DFT results

r²SCAN+rVV10 run on hexagonal TaSi2(10-11) deposited on hexagonal AlN(10-10) (remark: this method failed a lab check: work of separation) finished: ideal work of separation (W_sep) = 2.09 J m⁻²
r²SCAN+rVV10 with HSE06 band edges run on W(110) (Im-3m) contact to monoclinic SrGa4O7(001) (remark: this method failed a lab check: a barrier's change between two metals on one substrate) finished: Schottky barrier height for electrons = 0.658 eV, Schottky barrier height for holes = 3.72 eV